DFT results

Compound & Symmetry & System & Method & Remark & Result \\
\hline
H2VO3 & C2/c & spins alternating (001) planes & rev-vdW-DF2 & - & largest local magnetic moment (spin contribution) 0.925 μ_B; ΔE with respect to the FM-initialized state -18.40 meV per V atom \\
Ti$_2$MnPt$_2$CoAl$_2$ & #5 & - & DFT (PBEsol) & not the ground state & density of states N(E) averaged over approximately E$_F$ ± 0.4 eV 0.597 states/eV per atom; spin polarisation near the Fermi level -7.95 %; largest local magnetic moment (spin contribution) 1.187 μ_B; energy per atom referenced to the P$\bar{4}$m2 atomic arrangement 1.387 meV/atom \\
SrCa2PbTe4 & P2/m & - & TASK & doubtful & CBM effective mass 0.40 mₑ \\
GeSnC & #13 & - & hybrid DFT (HSE06) & doubtful: the cells may differ in a second way, such as a distortion that only some of them made, so their differences needn't come from the stated change & density of states N(E) averaged over approximately E$_F$ ± 0.4 eV 0.046 states/eV per atom \\